Computed values

formula & space group & functional & result \\
\hline
Ga$_9$Ir$_2$Sc$_3$ & Immm & r2SCAN meta-GGA & ε″ (interband, 0.5 eV) 31; ε″ (interband, 0.75 eV) 27; ε″ (interband, 1 eV) 28; ε″ (interband, 1.25 eV) 30; ε″ (interband, 1.5 eV) 33; ε″ (interband, 2 eV) 27 \\
PdSc$_2$Ge & P2$_1$/m & r2SCAN meta-GGA & ε″ (interband, 0.5 eV) 32; ε″ (interband, 0.75 eV) 36; ε″ (interband, 1 eV) 42; ε″ (interband, 1.25 eV) 33; ε″ (interband, 1.5 eV) 27; ε″ (interband, 2 eV) 19 \\
AlAu$_2$BaSe$_4$ & I222 & r²SCAN+rVV10 & ε″ (interband, 3 eV) 3.8; ε″ (interband, 5 eV) 7.8 \\
FeIrZn & Imm2 & r2SCAN meta-GGA & ε″ (interband, 3 eV) 16; ε″ (interband, 5 eV) 7.6 \\
Ga$_2$AuAgBa & Imm2 & r2SCAN meta-GGA & ε″ (interband, 0.5 eV) 23; ε″ (interband, 0.75 eV) 29; ε″ (interband, 1 eV) 33; ε″ (interband, 1.25 eV) 31; ε″ (interband, 1.5 eV) 30; ε″ (interband, 2 eV) 21 \\
Ga$_2$PtSr & Cmcm & r2SCAN meta-GGA & ε″ (interband, 0.5 eV) 44; ε″ (interband, 0.75 eV) 36; ε″ (interband, 1 eV) 32; ε″ (interband, 1.25 eV) 22; ε″ (interband, 1.5 eV) 22; ε″ (interband, 2 eV) 15 \\
PdBaSb & I4$_1$md & r²SCAN+rVV10 & ε″ (interband, 3 eV) 6.3; ε″ (interband, 5 eV) 5.8 \\
Pt$_2$Pd$_4$B & Fddd & r2SCAN meta-GGA & ε″ (interband, 3 eV) 9.2; ε″ (interband, 5 eV) 5.8 \\